Pd₃Cd (#221) | PBEsol | bulk modulus 169 GPa
MgCd₆S₃Se₄ (#160) | PET-OMAD-S (machine-learned potential) | formation energy -0.61 eV per atom
NaMoIn2F6 (P4/mmm), P4/mmm order with 33% unlike pairs | PBEsol | volume 15.6 Å³ per atom
Ta2Nb2C3 (C2/m) | PET-MAD-S 1.6 (machine-learned potential) | volume 12.5 Å³ per atom
AgAuAl₂O₄ (#187) | HSE06 (remark: doubtful: it includes the strain energy of another functional's geometry) | formation energy -2.02 eV per atom
BaCa2GaO4F (I4/mcm) | SevenNet-l3i5+D3(BJ) (machine-learned potential) | formation energy -2.92 eV per atom
C₆H₁₂N₂PdS₄ (#2) | HSE06+D3 | theoretical band gap 3.42 eV
alpha-tetrathiafulvalene (C₆H₄S₄) (#14), at 1.5 GPa | optB88-vdW | hole mass (harmonic mean over directions) 1.820 m_e
YAuPd4 (F-43m) | MS0 | formation energy -0.64 eV per atom
ordered Ga₀.₂₅Al₀.₇₅N (#12) | PBEsol | volume 8.6 Å³ per atom
Ba₂IrPtS₆ (#225) | PBEsol | volume 21.5 Å³ per atom
NbV2Ge (Ama2) | PBEsol | lowest optical phonon at the zone centre (negative if imaginary) 109.4 cm⁻¹
CsCl-type CoSi (#221) | r2SCAN | mean Fermi velocity 2.560 10⁵ m/s | spin polarisation near the Fermi level -65.54 % | largest spin moment on one atom 0.943 μB
FeMoCo₁₆ (#12) | r2SCAN+rVV10 | magnetic moment 1.69 μB per atom
CO₂ (#60), at 1 GPa | HLE17 (remark: doubtful) | hole mass (harmonic mean over directions) 3.877 m_e
TaCoNi₂ (#38) | TM | density of states within about 0.2 eV of the Fermi level 0.388 states/eV per atom
Ge₃Sn₆C (#160) | r2SCAN | theoretical band gap 0.00 eV
CS₂ (#64), at 4 GPa | TASK (remark: doubtful) | hole mass (harmonic mean over directions) 0.799 m_e
SrCu2Se4 (I41/a), +3.6% biaxial strain in the (001) plane | PET-OMat-S (machine-learned potential) | volume 27.0 Å³ per atom
ordered W₀.₅Mo₀.₅Ru (#123) | SevenNet-l3i5 (machine-learned potential) | bulk modulus 271 GPa
Ti5SnGa2O2 (Amm2) | HSE06 | formation energy -1.18 eV per atom
InAl3P3Sb (Pmm2), +2% uniaxial strain along [001] | HSE06@PBE | theoretical smallest direct gap 1.552 eV
K₂MnGeF₆ (#148), -1% biaxial strain in the (0001) plane | GW (G0W0@HSE06) | theoretical band gap 5.82 eV
scheelite GdTaO₄ | r2SCAN | electron effective mass 3.78 electron masses
K₂CdSiTe₄ (#121) | MS1 (remark: doubtful: it includes the strain energy of another functional's geometry) | formation energy -0.65 eV per atom
Ba₃IrO₆ (#12), +2.4% biaxial strain in the (010) plane, other dimensions held | HSE06 | theoretical band gap 1.68 eV
Ba2MnWO6 (I4/mmm) | PBEsol (remark: not the ground state) | magnetic moment 0.49 μB per atom
ordered CrBr₃.₅Cl₀.₅ (#8) | r2SCAN+rVV10 | density 4.216 g/cm³ | mean distance to the nearest neighbour 2.444 Å | lattice constant a 12.42 Å | lattice constant b 7.043 Å | lattice constant c 8.605 Å | β of the conventional cell 133.0 °
AgHSe (#9) | optB88-vdW | hole mass (harmonic mean over directions) 0.380 m_e
ordered AuBr₀.₅I₀.₅, 2D sheet | MS2 | theoretical band gap 1.01 eV
Sr₃MgZr₄O₁₂ (#111) | r2SCAN (remark: doubtful) | hole mass (harmonic mean over directions) 1.182 m_e
Hf2VS6 (R-3), at 2 GPa | rev-vdW-DF2 | spin polarisation near the Fermi level 93.47 % | largest spin moment on one atom 1.017 μB